{"compound": "gallium nitride (GaN)", "system": "S_N–Li_Ga pair, charge +1, spin 1, about Cs symmetry, nucleus: Ga with 4 N at 1.94 to 1.95 Å, 3.53 Å from the atom with the most spin, mean of 2 alike", "method": "DD-PBE0 on HSE06 geometries", "remark": "the sign means little, as η is near 1", "nuclear quadrupole coupling constant (NQCC) of gallium-69 [MHz]": 1.99}